Relaxed structures from a DFT study of an Al vacancy near the interface of pseudomorphic Al0.5Ga0.5N on GaN(0001)

They can include metastable forms and reference structures, such as a clean host or a free molecule. Learned potentials proposed many of the starting structures, and made any amorphous part.

A periodic cell (Al79Ga240N320, charge -3), relaxed in HSE06:
639
Lattice="12.7344 11.0283 0 -12.7344 11.0283 0 0 0 25.6158" pbc="T T T"
N 0 1.838 0.733
N -4.779 4.597 0.689
N -1.592 4.597 0.734
N 1.585 4.591 0.686
N 4.778 4.552 0.742
N -6.371 7.351 0.689
N -3.187 7.352 0.735
N -0.016 7.354 0.685
N 3.148 7.377 0.742
N 6.413 7.38 0.715
N -11.142 10.105 0.734
N -7.961 10.104 0.685
N -4.772 10.104 0.734
N -1.596 10.109 0.686
N 1.586 10.124 0.732
N 4.773 10.116 0.692
N 7.97 10.125 0.732
N 11.143 10.11 0.687
N -9.558 12.852 0.684
N -6.36 12.854 0.732
N -3.183 12.863 0.689
N 0 12.873 0.735
N 3.181 12.872 0.69
N 6.369 12.874 0.734
N 9.551 12.872 0.69
N -4.772 15.619 0.691
N -1.587 15.625 0.735
N 1.591 15.625 0.69
N 4.777 15.628 0.734
N -3.166 18.385 0.732
N 0.004 18.379 0.691
N 3.187 18.382 0.734
Ga 4.78 6.436 1.213
Ga -3.187 3.676 1.334
Ga 0.009 3.681 1.343
Ga 3.183 3.671 1.321
Ga -4.782 6.432 1.336
Ga -1.586 6.438 1.345
Ga 1.588 6.436 1.321
Ga -9.546 9.195 1.347
Ga -6.373 9.189 1.333
Ga -3.177 9.192 1.347
Ga -0.002 9.187 1.327
Ga 3.183 9.191 1.338
Ga 6.369 9.194 1.331
Ga 9.553 9.193 1.341
Ga -11.138 11.949 1.343
Ga -7.964 11.947 1.326
Ga -4.77 11.948 1.344
Ga -1.596 11.944 1.333
Ga 4.77 11.943 1.331
Ga 11.138 11.945 1.332
Ga 1.595 11.953 1.345
Ga 7.965 11.954 1.345
Ga -6.367 14.704 1.337
Ga -3.192 14.703 1.331
Ga 0.003 14.71 1.349
Ga 3.179 14.703 1.336
Ga 6.372 14.708 1.349
Ga -4.773 17.462 1.331
Ga -1.585 17.466 1.346
Ga 1.588 17.46 1.336
Ga 4.78 17.466 1.35
Ga -0.007 20.216 1.333
N -3.188 3.677 3.301
N -0.003 3.675 3.307
N 3.174 3.669 3.299
N -4.78 6.433 3.302
N -1.594 6.435 3.308
N 1.582 6.429 3.299
N 4.778 6.435 3.259
N -9.549 9.191 3.308
N -6.37 9.188 3.3
N -3.182 9.191 3.309
N -0.004 9.191 3.298
N 3.184 9.201 3.309
N 6.367 9.2 3.305
N 9.554 9.193 3.307
N -11.143 11.946 3.307
N -7.961 11.944 3.297
N -4.772 11.945 3.308
N -1.593 11.946 3.3
N 11.139 11.946 3.3
N 1.593 11.953 3.309
N 4.773 11.953 3.301
N 7.961 11.954 3.309
N -6.359 14.7 3.309
N -3.181 14.701 3.3
N 0.003 14.708 3.31
N 3.182 14.707 3.302
N 6.368 14.709 3.31
N -4.768 17.457 3.305
N -1.586 17.463 3.309
N 1.592 17.462 3.302
N 4.777 17.464 3.31
N -0.002 20.217 3.301
Ga -0.001 1.838 3.926
Ga -4.775 4.597 3.935
Ga -1.592 4.596 3.928
Ga 1.593 4.596 3.925
Ga 4.774 4.607 3.892
Ga 3.193 7.346 3.892
Ga 6.357 7.347 3.899
Ga -6.367 7.354 3.935
Ga -3.184 7.352 3.93
Ga 0.003 7.352 3.928
Ga -11.145 10.11 3.929
Ga -7.959 10.112 3.932
Ga -4.776 10.109 3.929
Ga -1.589 10.109 3.931
Ga 1.592 10.108 3.925
Ga 4.775 10.111 3.928
Ga 7.957 10.11 3.927
Ga 11.142 10.11 3.931
Ga -9.55 12.869 3.928
Ga -6.369 12.867 3.925
Ga -3.183 12.867 3.931
Ga -0.001 12.867 3.929
Ga 3.184 12.868 3.932
Ga 6.366 12.867 3.929
Ga 9.551 12.868 3.932
Ga -4.775 15.623 3.928
Ga -1.594 15.624 3.929
Ga 1.592 15.625 3.935
Ga 4.774 15.624 3.932
Ga -3.186 18.381 3.927
Ga 0 18.382 3.934
Ga 3.183 18.381 3.932
N -0.001 1.837 5.891
N -4.776 4.597 5.896
N -1.594 4.595 5.892
N 1.589 4.594 5.891
N 4.774 4.596 5.874
N -6.368 7.352 5.897
N -3.186 7.352 5.894
N -0.003 7.354 5.893
N 3.183 7.352 5.874
N 6.367 7.353 5.877
N -11.143 10.108 5.893
N -7.959 10.108 5.894
N -4.777 10.108 5.893
N -1.593 10.11 5.894
N 1.589 10.111 5.891
N 4.775 10.113 5.893
N 7.96 10.112 5.892
N 11.143 10.11 5.894
N -9.551 12.864 5.892
N -6.368 12.863 5.891
N -3.184 12.866 5.894
N -0.001 12.867 5.893
N 3.183 12.869 5.895
N 6.366 12.869 5.893
N 9.551 12.868 5.895
N -4.774 15.622 5.893
N -1.592 15.624 5.893
N 1.592 15.625 5.897
N 4.774 15.625 5.895
N -3.182 18.382 5.893
N 0.001 18.381 5.896
N 3.183 18.38 5.895
Ga -3.183 3.677 6.524
Ga 0 3.677 6.52
Ga 3.186 3.679 6.51
Ga -4.776 6.434 6.526
Ga -1.592 6.434 6.522
Ga 1.595 6.435 6.51
Ga 4.774 6.433 6.503
Ga -9.552 9.191 6.524
Ga -6.368 9.191 6.525
Ga -3.185 9.19 6.523
Ga 0 9.191 6.521
Ga 3.183 9.186 6.51
Ga 6.366 9.187 6.511
Ga 9.55 9.191 6.521
Ga -11.143 11.948 6.521
Ga -7.96 11.948 6.521
Ga -4.777 11.948 6.521
Ga -1.592 11.948 6.523
Ga 1.591 11.947 6.522
Ga 4.775 11.947 6.522
Ga 7.958 11.947 6.522
Ga 11.143 11.948 6.523
Ga -6.372 14.707 6.51
Ga -3.185 14.705 6.521
Ga -0.002 14.705 6.524
Ga 3.183 14.705 6.525
Ga 6.366 14.705 6.525
Ga -4.779 17.463 6.511
Ga -1.594 17.462 6.523
Ga 1.591 17.462 6.526
Ga 4.774 17.462 6.526
Ga 0 20.219 6.524
N -3.185 3.677 8.483
N -0.003 3.675 8.482
N 3.183 3.676 8.473
N -4.777 6.434 8.485
N -1.594 6.433 8.483
N 1.59 6.434 8.473
N 4.774 6.433 8.471
N -9.552 9.19 8.486
N -6.368 9.19 8.484
N -3.185 9.19 8.485
N -0.002 9.191 8.48
N 3.182 9.19 8.476
N 6.367 9.191 8.474
N 9.55 9.191 8.483
N -11.145 11.946 8.483
N -7.96 11.946 8.48
N -4.776 11.946 8.483
N -1.592 11.947 8.482
N 1.59 11.948 8.483
N 4.774 11.949 8.481
N 7.957 11.949 8.484
N 11.141 11.948 8.482
N -6.369 14.703 8.476
N -3.183 14.704 8.481
N -0.001 14.705 8.485
N 3.183 14.706 8.484
N 6.365 14.706 8.486
N -4.776 17.462 8.474
N -1.592 17.461 8.484
N 1.591 17.462 8.485
N 4.774 17.462 8.488
N -0.001 20.219 8.483
Ga -0.002 1.838 9.116
Ga -4.775 4.596 9.117
Ga -1.594 4.595 9.117
Ga 1.593 4.597 9.107
Ga 4.773 4.596 9.107
Ga -6.367 7.353 9.118
Ga -3.185 7.352 9.119
Ga 0.002 7.352 9.11
Ga 3.182 7.351 9.107
Ga 6.366 7.352 9.104
Ga -11.145 10.109 9.119
Ga -7.959 10.111 9.116
Ga -4.778 10.109 9.119
Ga -1.591 10.11 9.115
Ga 1.591 10.108 9.113
Ga 4.775 10.108 9.107
Ga 7.955 10.108 9.113
Ga 11.142 10.11 9.115
Ga -9.551 12.869 9.11
Ga -6.37 12.867 9.113
Ga -3.184 12.867 9.114
Ga -0.002 12.865 9.118
Ga 3.183 12.867 9.115
Ga 6.365 12.866 9.117
Ga 9.551 12.867 9.115
Ga -4.777 15.625 9.107
Ga -1.595 15.623 9.117
Ga 1.591 15.624 9.117
Ga 4.773 15.623 9.121
Ga -3.188 18.379 9.113
Ga -0.001 18.382 9.116
Ga 3.181 18.381 9.121
N -0.005 1.836 11.075
N -4.775 4.597 11.073
N -1.597 4.594 11.075
N 1.592 4.596 11.063
N 4.771 4.593 11.065
N -6.367 7.354 11.074
N -3.188 7.351 11.078
N 0 7.353 11.066
N 3.179 7.35 11.065
N 6.368 7.353 11.06
N -11.147 10.107 11.078
N -7.958 10.11 11.072
N -4.78 10.107 11.078
N -1.592 10.111 11.07
N 1.587 10.108 11.071
N 4.776 10.111 11.063
N 7.955 10.108 11.072
N 11.144 10.111 11.07
N -9.551 12.867 11.066
N -6.371 12.864 11.072
N -3.183 12.866 11.069
N -0.004 12.865 11.077
N 3.184 12.869 11.07
N 6.363 12.866 11.076
N 9.551 12.868 11.071
N -4.775 15.624 11.063
N -1.595 15.622 11.075
N 1.592 15.625 11.073
N 4.771 15.623 11.08
N -3.187 18.379 11.072
N 0.001 18.382 11.072
N 3.18 18.379 11.08
Ga -3.187 3.674 11.719
Ga 0.001 3.677 11.703
Ga 3.181 3.676 11.712
Ga -4.779 6.432 11.72
Ga -1.59 6.434 11.705
Ga 1.589 6.432 11.712
Ga 4.775 6.434 11.698
Ga -9.551 9.193 11.709
Ga -6.371 9.19 11.72
Ga -3.183 9.192 11.708
Ga -0.003 9.188 11.715
Ga 3.184 9.189 11.7
Ga 6.363 9.187 11.711
Ga 9.55 9.191 11.704
Ga -11.142 11.949 11.706
Ga -7.963 11.947 11.716
Ga -4.776 11.949 11.706
Ga -1.596 11.946 11.718
Ga 1.592 11.947 11.706
Ga 4.771 11.945 11.714
Ga 7.959 11.947 11.706
Ga 11.139 11.946 11.718
Ga -6.369 14.706 11.7
Ga -3.188 14.703 11.714
Ga -0.001 14.705 11.708
Ga 3.179 14.702 11.719
Ga 6.368 14.705 11.709
Ga -4.781 17.46 11.711
Ga -1.593 17.462 11.706
Ga 1.587 17.46 11.72
Ga 4.776 17.463 11.71
Ga -0.005 20.218 11.719
N 4.804 6.45 13.643
N 3.212 9.207 13.647
N -6.339 14.721 13.647
N -3.216 3.659 13.682
N 0.028 3.693 13.651
N 3.152 3.658 13.671
N -4.807 6.416 13.684
N 1.56 6.415 13.671
N -1.563 6.451 13.655
N -9.522 9.209 13.66
N -6.399 9.174 13.684
N -3.154 9.208 13.659
N -0.032 9.173 13.676
N 6.336 9.172 13.671
N 9.58 9.208 13.652
N -7.991 11.929 13.677
N -1.623 11.929 13.681
N 4.743 11.932 13.675
N 11.11 11.929 13.681
N -11.114 11.965 13.655
N -4.745 11.965 13.655
N 1.621 11.966 13.655
N 7.988 11.966 13.655
N -3.214 14.685 13.675
N 0.029 14.722 13.659
N 3.152 14.688 13.683
N 6.396 14.723 13.659
N -4.807 17.444 13.671
N 1.56 17.445 13.684
N -1.562 17.479 13.655
N 4.805 17.48 13.661
N -0.033 20.201 13.683
Ga 0.001 1.84 14.283
Al -4.778 4.594 14.27
Ga -1.589 4.596 14.283
Al 1.59 4.595 14.264
Ga 4.776 4.599 14.282
Al 6.361 7.349 14.265
Al -6.369 7.353 14.271
Ga -3.18 7.354 14.284
Al 0 7.351 14.267
Ga 3.187 7.351 14.282
Ga -11.143 10.113 14.285
Al -7.962 10.112 14.272
Ga -4.773 10.113 14.285
Al -1.592 10.107 14.271
Ga 1.595 10.108 14.281
Al 4.772 10.107 14.261
Ga 7.959 10.109 14.281
Al 11.136 10.108 14.271
Al -9.553 12.868 14.268
Ga -6.367 12.87 14.282
Al -3.186 12.866 14.269
Ga 0.002 12.867 14.285
Al 3.181 12.864 14.269
Ga 6.368 12.865 14.284
Al 9.547 12.864 14.27
Al -4.779 15.622 14.261
Ga -1.593 15.625 14.284
Al 1.588 15.622 14.27
Ga 4.777 15.624 14.285
Ga -3.185 18.382 14.281
Al -0.005 18.38 14.271
Ga 3.184 18.384 14.286
N 1.554 4.573 16.145
N 6.331 7.332 16.148
N 4.739 10.095 16.142
N -4.807 15.6 16.143
N 0.025 1.853 16.234
N -4.81 4.577 16.162
N -1.565 4.611 16.233
N 4.802 4.612 16.223
N -6.401 7.335 16.163
N -0.035 7.335 16.153
N -3.156 7.369 16.236
N 3.211 7.368 16.223
N -11.117 10.125 16.237
N -7.993 10.092 16.163
N -4.747 10.126 16.237
N -1.623 10.09 16.162
N 1.618 10.127 16.228
N 7.988 10.127 16.227
N 11.105 10.089 16.162
N -9.585 12.844 16.154
N -3.216 12.846 16.159
N 3.15 12.849 16.159
N 9.516 12.848 16.161
N -6.339 12.88 16.229
N 0.028 12.884 16.236
N 6.394 12.883 16.235
N -1.565 15.64 16.235
N 1.558 15.606 16.162
N 4.803 15.641 16.238
N -3.155 18.398 16.227
N -0.035 18.361 16.162
N 3.211 18.398 16.239
Ga -3.192 3.67 16.814
Al 0.009 3.681 16.808
Ga 3.173 3.676 16.818
Ga -4.784 6.428 16.814
Al -1.581 6.437 16.808
Ga 1.586 6.425 16.818
Al 4.778 6.435 16.829
Al -9.547 9.197 16.81
Ga -6.378 9.189 16.815
Al -3.176 9.194 16.81
Ga -0.004 9.181 16.819
Al 3.191 9.19 16.808
Ga 6.351 9.182 16.81
Al 9.547 9.19 16.814
Ga -1.602 11.941 16.815
Al 1.597 11.946 16.811
Ga 4.764 11.934 16.815
Al 7.962 11.945 16.811
Ga 11.131 11.941 16.816
Al -11.136 11.954 16.809
Ga -7.97 11.951 16.82
Al -4.773 11.954 16.811
Al -6.364 14.712 16.809
Ga -3.201 14.701 16.815
Al 0.002 14.708 16.809
Ga 3.172 14.696 16.813
Al 6.372 14.705 16.808
Ga -4.791 17.452 16.81
Al -1.594 17.466 16.812
Ga 1.578 17.457 16.814
Al 4.78 17.466 16.808
Ga -0.015 20.214 16.815
N 0.023 3.689 18.695
N 3.132 3.652 18.744
N 1.546 6.4 18.744
N -1.562 6.452 18.695
N 4.809 6.452 18.699
N -9.518 9.212 18.7
N -3.147 9.208 18.699
N 3.222 9.227 18.675
N 6.326 9.19 18.737
N 9.576 9.206 18.701
N -11.114 11.963 18.696
N -4.738 11.964 18.697
N 1.626 11.972 18.697
N 7.991 11.969 18.698
N -6.316 14.719 18.675
N 0.035 14.727 18.698
N 6.399 14.728 18.698
N -4.797 17.426 18.737
N -1.559 17.481 18.697
N 4.808 17.484 18.699
N -3.22 3.659 18.767
N -4.81 6.416 18.768
N -6.4 9.174 18.769
N -0.027 9.17 18.769
N -7.991 11.933 18.769
N -1.62 11.926 18.768
N 4.742 11.939 18.765
N 11.105 11.926 18.768
N -3.208 14.68 18.766
N 3.151 14.691 18.768
N 1.56 17.445 18.768
N -0.037 20.199 18.768
Ga 0.007 1.843 19.345
Al -4.783 4.592 19.341
Ga -1.581 4.601 19.343
Al 1.59 4.594 19.341
Al -6.374 7.353 19.341
Ga -3.17 7.355 19.344
Ga -11.14 10.119 19.345
Al -7.966 10.116 19.345
Ga -4.763 10.119 19.344
Al -1.589 10.101 19.345
Al 4.766 10.098 19.343
Al 11.123 10.1 19.344
Al -3.189 12.862 19.344
Ga 0.012 12.87 19.343
Al 3.176 12.862 19.343
Ga 6.375 12.867 19.344
Al 9.539 12.861 19.342
Al -4.79 15.621 19.343
Ga -1.589 15.631 19.344
Al 1.583 15.621 19.341
Ga 4.783 15.629 19.341
Al -0.014 18.375 19.342
Ga 3.19 18.39 19.342
Ga 4.785 4.614 19.413
Al 0.009 7.34 19.355
Al 6.36 7.349 19.38
Ga 3.205 7.351 19.413
Ga 1.619 10.102 19.359
Ga 7.946 10.1 19.365
Al -9.559 12.879 19.355
Ga -6.36 12.894 19.359
Ga -3.2 18.376 19.366
N 4.81 4.318 21.237
N -4.816 4.579 21.232
N 1.54 4.564 21.227
N -6.407 7.333 21.231
N -0.096 7.33 21.233
N 2.963 7.521 21.237
N 6.571 7.471 21.151
N -7.995 10.082 21.233
N -1.628 10.089 21.234
N 4.735 10.108 21.23
N 11.107 10.089 21.234
N -9.621 12.791 21.233
N -3.207 12.839 21.235
N 3.149 12.863 21.234
N 9.517 12.863 21.233
N -4.799 15.59 21.231
N 1.56 15.608 21.233
N -0.02 18.354 21.233
N 0.019 1.848 21.304
N -1.571 4.61 21.303
N -3.171 7.363 21.303
N -11.124 10.108 21.304
N -4.734 10.106 21.302
N 1.593 10.191 21.307
N 8.01 10.178 21.31
N -6.298 12.824 21.307
N 0.025 12.904 21.302
N 6.395 12.898 21.303
N -1.556 15.64 21.303
N 4.805 15.649 21.302
N -3.101 18.395 21.31
N 3.217 18.398 21.302
Ga -3.193 3.675 21.87
Al 0.011 3.682 21.869
Ga 3.193 3.677 21.856
Ga -4.793 6.429 21.869
Al -1.599 6.434 21.873
Ga 1.599 6.44 21.856
Ga 6.348 9.149 21.867
Al -9.547 9.197 21.869
Ga -6.378 9.19 21.867
Al -3.17 9.185 21.871
Ga 0.009 9.174 21.857
Al 3.169 9.19 21.863
Al 9.538 9.186 21.863
Al -11.149 11.936 21.872
Al -4.753 11.931 21.875
Ga -1.595 11.94 21.868
Ga 4.765 11.932 21.868
Ga 11.124 11.94 21.867
Ga -7.971 11.962 21.856
Al 1.59 11.974 21.875
Al 7.967 11.962 21.873
Al -6.376 14.691 21.863
Ga -3.203 14.703 21.868
Al 0.001 14.716 21.872
Ga 3.175 14.702 21.87
Al 6.37 14.71 21.871
Ga -4.822 17.466 21.867
Al -1.579 17.464 21.873
Ga 1.586 17.458 21.87
Al 4.78 17.469 21.871
Ga -0.021 20.205 21.868
N 3.133 3.641 23.83
N -3.221 3.661 23.833
N 0.027 3.692 23.769
N -4.815 6.415 23.832
N 1.537 6.407 23.83
N -1.569 6.451 23.773
N -9.517 9.209 23.768
N -6.401 9.169 23.83
N -3.146 9.206 23.769
N -0.034 9.172 23.828
N 3.211 9.235 23.771
N 6.337 9.189 23.841
N 9.585 9.212 23.768
N -7.993 11.924 23.827
N -1.621 11.927 23.832
N 4.741 11.939 23.834
N 11.103 11.927 23.831
N -11.118 11.956 23.772
N -4.729 11.955 23.774
N 1.624 11.985 23.774
N 7.995 11.983 23.773
N -6.316 14.705 23.771
N -3.21 14.68 23.834
N 0.038 14.73 23.77
N 3.151 14.692 23.832
N 6.4 14.732 23.769
N -4.792 17.437 23.841
N 1.562 17.444 23.832
N -1.545 17.479 23.773
N 4.81 17.485 23.768
N -0.037 20.195 23.832
N 4.816 6.457 24.064
Ga 4.778 4.628 24.331
Ga 3.214 7.339 24.331
Ga 0.003 1.842 24.389
Al -4.78 4.595 24.402
Ga -1.584 4.599 24.391
Al 1.597 4.598 24.388
Al 0.003 7.346 24.39
Al 6.348 7.341 24.388
Al -6.372 7.353 24.401
Ga -3.178 7.353 24.394
Ga -11.142 10.111 24.391
Al -7.963 10.114 24.395
Ga -4.766 10.11 24.392
Al -1.588 10.104 24.396
Ga 1.603 10.111 24.384
Al 4.77 10.099 24.395
Ga 7.955 10.112 24.381
Al 11.131 10.105 24.397
Al -9.557 12.87 24.39
Ga -6.361 12.874 24.383
Al -3.185 12.864 24.4
Ga 0.005 12.873 24.393
Al 3.181 12.866 24.401
Ga 6.37 12.869 24.39
Al 9.546 12.868 24.402
Al -4.788 15.625 24.395
Ga -1.591 15.628 24.391
Al 1.588 15.624 24.402
Ga 4.781 15.629 24.393
Ga -3.186 18.379 24.382
Al -0.004 18.377 24.403
Ga 3.189 18.387 24.392
